Nb2Re7 (No. 164), at the lattice parameters of V2Re7 / PBEsol / calculated bandgap 0.00 eV
Ba4Nb2O9 (P63/m) / vdW-DF-C09 / calculated bandgap 3.64 eV
MgBe3Se4 (P-43m) / evGW0@r²SCAN / calculated bandgap 4.24 eV
Cr3As (No. 223) / LDA / calculated bandgap 0.00 eV
Ti3Co5 (No. 65), under uniaxial strain of +1% in the [001] direction / PBEsol+DMFT / calculated bandgap 0.00 eV
C6H5FN2 (P-1) / HISS / calculated bandgap 4.88 eV
Sb2STe2 (P2/m) / HSE06+D3(BJ) / calculated bandgap 0.38 eV
W4Mo3 (R-3m), -1.2% biaxial strain in the (0001) plane / HSE06 / calculated bandgap 0.00 eV